DFT results

Se substituting for Te (site 3 of 3) in GeBi4STe6 (P-3m1) (1 in 18) was studied in optPBE-vdW (remark: doubtful: it includes the strain energy of another functional's geometry), where its substitutional energy equals -0.24 eV.